DFT results

| compound | space group | system | method | result |
|---|---|---|---|---|
| Pt₂Si | P31m | Nb atom occupying a Pt lattice site (4-fold site), 1-in-18 replacement | DFT (PBEsol) | N(E) within ~0.4 eV of EF 0.327 states/eV per atom |
| In₂AlN₂P | Pm | Se atom occupying a P lattice site (next to 4 In), 1-in-4 replacement | SCAN+rVV10 | N(E) within ~0.4 eV of EF 0.140 states/eV per atom |
| TiTa₃Nb₂C₃ | P3m1 | W atom occupying a Ta lattice site (site 1 of 3), 1-in-12 replacement | HSE06 hybrid DFT | N(E) within ~0.4 eV of EF 0.317 states/eV per atom |
| LaPt₃Al₂ | P6/mmm | Sn atom occupying an Al lattice site, 1-in-12 replacement | r2SCAN+SOC | N(E) within ~0.4 eV of EF 0.361 states/eV per atom |
| MgY₂S₃ | P3̄m1 | neutral Y interstitial, 24 atoms/cell | HSE12s | N(E) within ~0.4 eV of EF 0.327 states/eV per atom |
| SrPtCuAs₂ | P4/nmm | - | r2SCAN+SOC | N(E) within ~0.4 eV of EF 0.269 states/eV per atom |
| NbNiAl₂ | I4̄m2 | Cd atom occupying an Al lattice site (site 2 of 2), 10% Cd doping | DFT (PBEsol) | N(E) within ~0.4 eV of EF 0.758 states/eV per atom |
| IrB | P6̄m2 | C atom occupying a B lattice site, 1-in-18 replacement | DFT (PBEsol) | N(E) within ~0.4 eV of EF 0.341 states/eV per atom |
| Ti₃Zn₂Ga | C2/m | Cd atom occupying a Ga lattice site, 1-in-6 replacement | r2SCAN+D3(BJ) | N(E) within ~0.4 eV of EF 0.847 states/eV per atom |
| ScGe | Pnma | Pb atom occupying a Ge lattice site, 25% Pb doping | optB88-vdW | N(E) within ~0.4 eV of EF 0.572 states/eV per atom |
| PuIn₃ | Pm3̄m | neutral vacancy on the Pu sublattice, 32 atoms/cell | HSE06 hybrid DFT | N(E) within ~0.4 eV of EF 0.539 states/eV per atom; spin polarization P close to the Fermi level 6.57 %; total magnetic moment per cell 5.315 μ_B; max. atomic spin moment ms 5.393 μ_B |
| Ru₂PtNiAl₄ | P4/mmm | Cu atom occupying a Ni lattice site, 1-in-4 replacement | r2SCAN-L | N(E) within ~0.4 eV of EF 0.277 states/eV per atom |